DFT results

Crystal; Symmetry; Theory; Result
CaPd2Ga2; I4/mmm; r²SCAN; states at the Fermi level 0.44 per eV per atom
FrOCN; Ima2; r²SCAN; volume 22.7 Å³/atom
Rh3VS4; P-43m; r²SCAN; "wavelength (dip in reflectance) 580 nm; reflectance (dip in reflectance) 32 %"
VCr3Ga2C2; P3m1; r²SCAN; states at the Fermi level 0.58 per eV per atom
LaYRhAg; F-43m; r²SCAN; "nearest neighbours (La–Ag) 3.12 Å; nearest neighbours (La–Rh) 3.12 Å; nearest neighbours (Y–Rh) 3.12 Å"
Ba2AgAu3Zn4; P-4m2; r²SCAN; "width of hyperbolic range 0.00 eV; mean interband ε2 from 800 to 2500 nm 36"
Sc6Ru5Cu; Immm; r²SCAN; "mean Bader charge (Sc) 1.48 e; mean Bader charge (Ru) -1.58 e; mean Bader charge (Cu) -1.01 e"
Ba2SrB2S6; C2/m; r2SCAN+rVV10; "hole mass (along b) 0.47 m_e; hole mass (at 2° from a) 1.0 m_e; hole mass (at 2° from the normal to the ab plane) 9.2 m_e"
Sr2CaAs2; Ibam; r2SCAN+rVV10; "quadrupole coupling size (Ca) 2.09 MHz; highest NQR line (Ca) 0.403 MHz; field gradient Vzz (As) -2.53 ×10²¹ V/m²; field gradient's asymmetry (As) 0.03; quadrupole coupling size (As) 19.0 MHz; highest NQR line (As) 9.50 MHz"
RbK2AgBr4; Cmcm; r2SCAN+rVV10; "energy above hull 25 meV/atom; cohesive energy 3.05 eV/atom; density 3.57 g/cm³"
TaNb4Zn; P4/mmm; r²SCAN; "interband ε2 (0.5 eV) 86; interband ε2 (0.75 eV) 69; interband ε2 (1 eV) 50; interband ε2 (1.25 eV) 38; interband ε2 (1.5 eV) 36; interband ε2 (2 eV) 23"
TlRhNpS3; P21/m; r2SCAN+rVV10; net moment 0.00 μB/atom
HfZr3W8; R3m; r²SCAN; "states at the Fermi level per eV per atom of its element (Hf 5d) 0.32; states at the Fermi level per eV per atom of its element (Zr 4d) 0.33; states at the Fermi level per eV per atom of its element (W 5d) 0.35"
Y4Co2Ga5; P2/m; r²SCAN; "electrons per atom (filled shells, Y 4d) 2.2; band centre from the Fermi level (filled shells, Y 4d) -2.14 eV; electrons per atom (filled shells, Co 3d) 7.8; band centre from the Fermi level (filled shells, Co 3d) -2.00 eV; electrons per atom (filled shells, Ga 4s) 1.1; band centre from the Fermi level (filled shells, Ga 4s) -6.25 eV"
LaPd4Cu; P-6m2; r²SCAN; "reflectance (450 nm) 56 %; reflectance (550 nm) 61 %; reflectance (633 nm) 59 %; reflectance (650 nm) 59 %"
LaY5Au4; P4/mmm; r²SCAN; volume 25.7 Å³/atom